Simulation summary

r2SCAN meta-GGA predicts that Si substituting for Al at the Σ5 (310)[001] symmetric tilt grain boundary in RuAl with the CsCl structure (substitutional at the most open Al site, one solute per 0.84 nm²) (remark: not checked against measurements) has a segregation energy from a substitutional site in bulk RuAl (negative if bound) of 0.63 eV.